Calculated properties

crystal  case  method  remark  result
reaction IrCp(CO)2* → Ir(cyclo[CCHCHCHCH])(CO)2* + H* on Ir(111) precovered with 1.9 (Cp) per nm²  periodic surface cell of 1.61 square nanometres  harmonic transition-state theory on r2SCAN+rVV10//rev-vdW-DF2  the same calculation in rev-vdW-DF2 missed its lab check on clean surfaces' barriers; an adsorbate's ring lies on the surface, and has nearly left its metal; the layer has a lower arrangement that the search missed; may be too fast, as any rise to the separated fragments isn't counted  base-10 logarithm of the forward reaction rate constant in s⁻¹ at 200 °C 9.0; base-10 logarithm of the forward reaction rate constant in s⁻¹ at 300 °C 9.8; base-10 logarithm of the forward reaction rate constant in s⁻¹ at 400 °C 10.4
reaction MoCp2Cl2* + BH2* → MoCp2Cl* + BH2Cl* on Mo(110)  -  harmonic transition-state theory on rev-vdW-DF2  this method missed its lab check on barriers; further bonds break past the saddle  log10 of the forward rate constant in site⁻¹ s⁻¹ at 200 °C and unit coverages 1.7; log10 of the forward rate constant in site⁻¹ s⁻¹ at 300 °C and unit coverages 3.6; log10 of the forward rate constant in site⁻¹ s⁻¹ at 400 °C and unit coverages 4.9
the reaction Rh(CH2CHCHCH2)(Cp)* → Rh(cyclo[CCHCHCHCH])(CH2CHCHCH2)* + H* on Rh(111) precovered with 7.6 CO per nm²  1.57 nm² cell  harmonic transition-state theory on rev-vdW-DF2  this method missed its lab check on clean surfaces' barriers; an adsorbate's ring lies on the surface, and has nearly left its metal; the barrier may be too low, as DFT didn't follow the whole path; may be too fast, as any rise to the separated fragments isn't counted  base-10 logarithm of the forward reaction rate constant in s⁻¹ at 200 °C 5.8; base-10 logarithm of the forward reaction rate constant in s⁻¹ at 300 °C 7.1; base-10 logarithm of the forward reaction rate constant in s⁻¹ at 400 °C 8.0
reaction CH₃OH* → CH₂OH* + H* on Ru(0001) precovered with 1.3 DMPD per nm²  1.59 nm² cell, dmpd: 2,4-dimethylpentadienyl  harmonic transition-state theory on rev-vdW-DF2  this method missed its lab check on clean surfaces' barriers  base-10 logarithm of the forward reaction rate constant in s⁻¹ at 200 °C 6.5; base-10 logarithm of the forward reaction rate constant in s⁻¹ at 300 °C 7.5; base-10 logarithm of the forward reaction rate constant in s⁻¹ at 400 °C 8.2; lg(k_rev/s⁻¹) at 300 °C, site-normalised, unit coverages 5.3